First-principles data

formula, space group, method, calculated energy gap [eV]
Al1 Cu2 Rh1, "P4/mmm, #123", MS2, 0.00